r2SCAN+rVV10 gives boron-doped wurtzite Al0.67Sc0.33N (16.7% of cation sites) ((0001)-oriented film at +1% biaxial strain, single Al24Sc16B8N48 special quasirandom structure, monodomain) a clamped-ion e33 of -0.40 C m⁻², an internal-relaxation part of the piezoelectric stress coefficient e33 of 3.07 C m⁻² and a clamped-ion elastic constant C33 of 385 GPa.

r2SCAN+rVV10 predicts that Hf0.5Zr0.5O2 (polar orthorhombic Pca2₁) doped with Ba on 3.12% of the cation sublattice and charge-balanced by vacancies on 1.56% of O sites ((001) thin film under -2% epitaxial strain, equal biaxial, one Zr16Hf15BaO63 SQS supercell, single-domain, Cartesian 1 along the longest lattice vector of the polar cell, 3 along +P with fluorite as the zero of polarization) (remark: functionals disagree widely) has a clamped-ion e33 of 0.63 C m⁻² and an internal-relaxation part of the piezoelectric stress coefficient e33 of -1.61 C m⁻².

r2SCAN+rVV10 predicts that wurtzite Al0.67Sc0.33N co-doped with Mg (8.33% of cation sites) and Hf (8.33% of cation sites) (stress-free, Al24Sc16Hf4Mg4N48 SQS supercell, one configuration, monodomain) has a clamped-ion e33 of -0.41 C m⁻², an internal-relaxation part of the piezoelectric stress coefficient e33 of 3.86 C m⁻² and a clamped-ion elastic constant C33 of 332 GPa.

r2SCAN+rVV10 gives wurtzite Ga0.75Sc0.25N with Lu on 4.17% of the cation sites (stress-free, one quasi-random Ga34Sc12Lu2N48 cell, single domain) a clamped-ion e33 of -0.86 C m⁻², an internal-relaxation part of the piezoelectric stress coefficient e33 of 2.53 C m⁻² and a clamped-ion elastic constant C33 of 369 GPa.